Computed values

At the rev-vdW-DF2 level, an adlayer of atomic H on Al-terminated D023-ZrAl3(110) (1.47 nm² cell) (remark: not checked against measurements; lies above a mixture of thinner and denser layers in rev-vdW-DF2) shows a mean formation energy per adsorbate (10.2 per nm², against H2(g)) of -0.13 eV, a mean formation energy per adsorbate (14.3 per nm², against H2(g)) of -0.08 eV and a mean formation energy per adsorbate (16.3 per nm², against H2(g)) of -0.07 eV.

According to harmonic transition-state theory on r²SCAN+rVV10//rev-vdW-DF2, the reaction Ir(acac)(CO)2* → Ir(acac)(CO)* + CO* on Ir(111) precovered with 5.6 NH per nm² (1.61 nm² cell, acac: acetylacetonate) (remark: the same calculation in rev-vdW-DF2 missed its lab check on clean surfaces' barriers; the layer has a lower arrangement that the search missed; the search may have missed a lower arrangement of the layer; may be too fast, as any rise to the separated fragments isn't counted) has a log10 of the forward rate constant in s⁻¹ (200 °C) of 4.6, a log10 of the forward rate constant in s⁻¹ (300 °C) of 6.1, a log10 of the forward rate constant in s⁻¹ (400 °C) of 7.2 and a log10 of the reaction probability per collision from the gas (300 °C, if the layer doesn't block it) of 0.0.

According to RPBE//r²SCAN+rVV10, the etch step (*Si)(*SiF)SiF2 + F2(g) → (*Si)SiF3 + *SiF2 (F2 breaking the Si-Si chain bond; once the site has reacted with 1 F2) on F-covered Si(110) with one adatom bound to each topmost Si (1.25 nm² cell) (remark: not checked against measurements) has an adsorption energy before reaction (negative if bound) of 0.09 eV and a reaction energy (from the separated reactants to the product, at the best site found) of -6.42 eV.

According to HSE06 on r²SCAN geometries, 4H-SiC:Se (P63mc, [Se] = 3.0×10²¹ cm⁻³, 6.25% of Si sites) (periodic array of neutral dopants, site beside 4 C (quasi-cubic), at the undoped r2SCAN lattice, site symmetry m, no spin-orbit coupling) (remark: not checked against measurements) has a calculated band gap of the undoped host of 3.137 eV.

At the harmonic transition-state theory on rev-vdW-DF2 level, SiH₃CH₃* → CH₃* + SiH₃* on Pt(111) (remark: this method missed its lab check on barriers; it probably has a faster way to split; only an estimate, as no saddle converged; a reactant or product has no intact minimum) shows a log10 of the backward rate constant in s⁻¹ (300 °C, per site at unit coverages) of 2.7.

According to r²SCAN+rVV10//rev-vdW-DF2, the reaction CoCp(CO)2* → Co(CO)2* + (Cp)* on Si-terminated CoSi2(111) precovered with 3.4 (Cp) per nm² (1.49 nm² cell) (remark: the same calculation in rev-vdW-DF2 missed its lab check on clean surfaces' barriers; the barrier may be far too high, as the path may not begin at the reactant's lowest pose; the layer rearranges into a higher form than its reference, and a lower one may exist; the search may have missed a lower arrangement of the layer; DFT didn't follow the whole path) has an activation barrier from the adsorbed reactant of 2.12 eV and an energy of the transition state relative to the gas-phase reactant of 1.35 eV.

According to PBEsol, the band of the antisymmetric deformation of CH3 bonded to O (4 modes per cell) at the reacting site after the step O-Hf(OMe)3* → O-HfH(OMe)2* + H2C=O (earlier: Hf(OMe)4 monomer binds at O-H and loses OMe as MeOH) on SiO₂(101) (α-cristobalite, 4.9 single silanols/nm²) (1.6 nm² cell) (remark: such values missed their lab check in r2SCAN+rVV10; another conformer than in r2SCAN+rVV10; the product may have lower forms) has a harmonic wavenumber (intensity-weighted mean) of 1424 cm-1.

According to r2SCAN, Ge_W substitutional defect in amorphous W₃₆Si₁₄N₅₀ (mean over sites) (remark: not checked against measurements; a learned potential made the glass; the glass settled further at some sites) has a substitution energy (against bulk Ge and bulk W) of 1.05 eV.

According to PBEsol, substitutional Si on the Ta site at the 1/2⟨111⟩ 71° mixed dislocation in elemental tantalum [Im3̄m] (Burgers vector 1/2⟨111⟩, line along ⟨111⟩, glide plane (110), one defect per 8.5 Å of line) has a distance from Si to its nearest atom (in the bulk) of 2.82 Å and a Löwdin charge of Si (in the bulk) of -0.32 e.

At the r²SCAN+rVV10//rev-vdW-DF2 level, the reaction CH3OH* → CH3O* + H* on Mo(110) precovered with 2.3 (EtCp) per nm² (1.75 nm² cell) (remark: the same calculation in rev-vdW-DF2 missed its lab check on clean surfaces' barriers; it binds differently on the clean surface; the clean surface's cell may differ in width) shows an energy of the transition state less that on the clean surface, both relative to the gas of 0.51 eV.

At the r²SCAN+rVV10 level, a top Al atom (originally bonded to 3 F and 3 O) carrying 2 HCOO (the surface has 2 F fewer) on surface-fluorinated α-Al₂O₃(0001), 10.2 F nm⁻² (in a rebuilt form of the surface, 1.37 nm² cell) (remark: the surface has many rebuilt forms, and lower ones may exist) shows an outward displacement of the Al atom of 0.10 Å.

At the ωB97M-V/SMD//B3LYP-D4 with no outer waters and a literature proton hydration energy level, the aqueous-phase deprotonation step [Ta(H₃SiO₄)₂(OH)₃(H₂O)] → [Ta(H₃SiO₄)₂(OH)₄]⁻ + H⁺ (ligand, in any protonation state: silicate) (remark: this method missed its lab check; the method's mean absolute error on like measurements is 4.1 log units) shows a pKa at 25 °C of 1.5 and a standard Gibbs energy of reaction at 25 °C of 8.7 kJ/mol.

At the PBEsol on HSE06 geometries level, the aluminum-tantalum pair (AlHf–TaHf) in hafnium(IV) oxide [Pca2₁] (charge +1, spin 1/2, about C1 symmetry, nucleus: Hf with 7 O at 2.02 to 2.46 Å, 2.46 Å from the atom with the most spin) (remark: the electron may be partly the host's own; the isotropic part lacks core polarization) shows an isotropic ¹⁷⁷Hf hyperfine coupling a of -8.23 MHz and an axial ¹⁷⁷Hf hyperfine coupling b (A∥ = a + 2b) of 0.45 MHz.

At the r²SCAN+rVV10 level, wurtzite ZnO with In on 8.33% of the cation sites and compensating vacancies on 4.17% of the cation sites (stress-free, one quasi-random Zn42In4O48 cell) shows a mean Born effective charge of Zn (perpendicular to c) of 2.10 e, a mean Born effective charge of Zn (along c) of 2.12 e, a mean Born effective charge of In (perpendicular to c) of 2.87 e, a mean Born effective charge of In (along c) of 3.24 e, a mean Born effective charge of O (perpendicular to c) of -2.07 e and a mean Born effective charge of O (along c) of -2.13 e.

According to HSE06 on r²SCAN+rVV10 geometries, rock-salt GaN co-doped with 8.33 at.% Li and 16.7 at.% Si (cation basis) (stress-free, one quasi-random Ga36Si8Li4N48 cell) (remark: the same calculation in r2SCAN+rVV10 missed its lab check) has an energy relative to the wurtzite phase of 803.6 meV per formula unit.

At the rev-vdW-DF2 level, the reaction Al(CH3)2Cl* → Al(CH3)2* + Cl* on Al/Ni-terminated NiAl(110) precovered with 3.2 CH2CHCH2 per nm² (0.94 nm² cell) (remark: this method missed its lab check on clean surfaces' barriers; the saddle has no imaginary mode on a rigid slab) shows an activation barrier from the adsorbed reactant of 0.56 eV, an energy of the transition state relative to the gas-phase reactant of -0.57 eV and an energy of the transition state less that on the clean surface, both relative to the gas of 0.38 eV.

According to TASK, missing O atom with H added, near the boundary of amorphous HfO₂ on amorphous SiO₂ (5.5 Å into the amorphous HfO2 from interface 1) (remark: one site in one model; a metastable level in HSE06; the passivant doesn't stay bonded at the defect; the same calculation in HSE06 missed its lab check) has a transition level above valence band of amorphous HfO2 (+3/+2) of 3.76 eV and a transition level above valence band of amorphous HfO2 (+2/+1) of 0.80 eV.

According to TASK on r²SCAN+rVV10 geometries, a shorted FeCAP made of (001)-oriented Pca21 Hf₀.₅Zr₀.₅O₂ and (100)-oriented, oxygen-terminated RuO₂ electrodes (8 cation planes thick, ordered alloy, rutile RuO2 strained to fit the film, abrupt single-domain model, polarization counted from cubic fluorite, with 1/2 O added for each outermost cation at its top interface, polarized toward the top interface) (remark: not checked against measurements) has an out-of-plane electric field in the film (negative if it opposes the polarization) of 2.8 MV/cm.

According to HSE06 ΔSCF on r²SCAN+rVV10 geometries, a C atom (bonded to H and 2 C; one of 2 alike) of intact adsorbed MgCp2 on pristine GaAs(110) (coverage 0.74 per nm²) (remark: its lab check passed, but had no case like this; partly dissociated, with a bond stretched by over 18%) has a core-level C 1s binding energy (from the vacuum level of the adsorbate-free surface, calibrated to one measured line) of 288.85 eV.

At the LAK with a full core hole on r²SCAN geometries level, an O atom (neighbours Zn at 1.92 Å (which has 4 O), Zn at 1.95 Å (4 O), In at 2.02 Å (5 O)) in amorphous 1:1:2 indium-gallium-zinc oxide (defect-free, quenched sample 5, 1 eV broadening, energy scale calibrated to ZnO's measured peak) (remark: such values missed their lab check; a learned potential made the glass) shows an onset of the O K-edge absorption (where the cross-section reaches 0.25 Mb) of 530.84 eV, a centroid of the O K-edge absorption (over 528 to 548 eV) of 538.57 eV, a peak energy of the O K-edge absorption (1st of 4 peaks) of 532.6 eV, a peak energy of the O K-edge absorption (2nd of 4 peaks) of 534.7 eV, a peak energy of the O K-edge absorption (3rd of 4 peaks) of 538.2 eV and a peak energy of the O K-edge absorption (4th of 4 peaks) of 545.4 eV.

According to r2SCAN, an O atom (bonded to 4 In; 3.74 Å from the defect) at interstitial H (charge -1; as H on metal; nearest metals In at 1.7 Å, Zn at 2.2 Å, Ga at 3.0 Å, In at 3.1 Å and In at 3.5 Å) in amorphous 10:1:1 indium-gallium-zinc oxide (remark: not checked against measurements; a learned potential made the glass; usually not the lowest form at this charge; includes a lasting rearrangement of the glass; without the cell's charged background, about 0.2 eV higher per unit of positive charge; with the core hole its sign may differ) has an initial-state O 1s binding-energy shift (relative to its element's mean in the defect-free film) of 0.51 eV and an initial-state O 1s binding-energy shift (relative to the same atom without the defect) of -0.03 eV.

At the HSE06 on r²SCAN geometries level, a Ga atom (bonded to 4 O; 3.31 Å from the defect) at an O vacancy holding two H (charge 0; as two H on metals; the missing O was bonded to 4 In; nearest metals In at 2.1 Å, In at 2.2 Å, In at 2.4 Å, In at 2.6 Å and In at 3.8 Å) in amorphous 3:1:1 indium-gallium-zinc oxide (remark: such values missed their lab check; a learned potential made the glass; the structure isn't a minimum in HSE06; the sign means little, as η is near 1) shows a quadrupole coupling C_Q of ⁷¹Ga of 13.6 MHz.

According to LAK on r²SCAN geometries, an O atom (bonded to 3 In and 1 Zn; 3.97 Å from the defect) at interstitial H (charge -1; as a hydroxyl; nearest metals Zn at 2.6 Å, Zn at 2.6 Å, In at 2.6 Å, In at 2.6 Å and Ga at 2.7 Å) in amorphous 5:1:3 indium-gallium-zinc oxide (remark: such values missed their lab check; a learned potential made the glass; metals trap two of the electrons, and in HSE06 such forms are almost never as stable as charge +1; includes a lasting rearrangement of the glass) has a quadrupole coupling C_Q of ¹⁷O of 2.11 MHz.

According to HSE06, an As dangling bond (backed by two Ga) with added F near the interface of Al2O3 on As-terminated GaAs(001) (0.7 Å into the GaAs from interface 1, the upper As-terminated (001) face of GaAs against Al2O3) (remark: one site in one model; the site was built around H, so may be tight; a lower structure may be missing; the passivant doesn't stay bonded at the defect; the defect moves or rebonds away from this site; not checked against measurements) has a binding energy (positive if bound) relative to interstitial F 8.9 Å into the GaAs (Fermi level at the VBM of GaAs) of 2.31 eV, a binding energy (positive if bound) relative to interstitial F 8.9 Å into the GaAs (Fermi level at mid-gap of GaAs) of 2.65 eV and a binding energy (positive if bound) relative to interstitial F 8.9 Å into the GaAs (Fermi level at the CBM of GaAs) of 1.88 eV.